Simulation summary

With WC, we obtain for a (100) slab of monoclinic Ti3InN (C2/m, No. 12) (17.7 Å thin film) a density of electronic states g(E) within roughly 0.2 eV on either side of the Fermi level of 0.821 states/eV per atom.

Calculations on a (100) slab of tetragonal Pb2FeTaO6 (I4/m, No. 87) (11.2 Å thin film) with r²SCAN+rVV10 (remark: not the ground state) yield a highest spin moment of any atom of 3.911 μ_B.

With DFT-LDA, we obtain for a (100)-oriented slab of InP (approx. thickness 14 Å, As instead of the outermost P) a calculated minimum direct band gap of 0.756 eV.

With GGA-PBEsol, we obtain for a (10-10) slab of hexagonal Mg3IrGa3Ge2 (P-62m, No. 189) (11.8 Å thin film) (remark: doubtful) a density of electronic states g(E) within roughly 0.2 eV on either side of the Fermi level of 0.356 states/eV per atom.

Calculations on As on the N site in delta-WN (substitution level 1/18) with r²SCAN+rVV10 yield a density of electronic states g(E) within roughly 0.4 eV on either side of the Fermi level of 0.465 states/eV per atom.

With PET-OMat-S (machine-learned potential), we obtain for Nb on the Al site (site 3 of 3) in hexagonal WAl5 (P6322, No. 182) (substitution level 1/30) a ΔE_sub of 0.44 eV.

Calculations on F on the Cl site (2-fold site) in tetragonal K2NaIrCl6 (I4/m, No. 87) (substitution level 1/18) with optPBE-vdW (remark: doubtful: it includes the strain energy of another functional's geometry) yield a ΔE_sub of -1.23 eV.

With HSE06+D3(BJ), we obtain for monoclinic TaW2MoS8 (Cm, No. 8) a density of electronic states g(E) within roughly 0.4 eV on either side of the Fermi level of 0.174 states/eV per atom.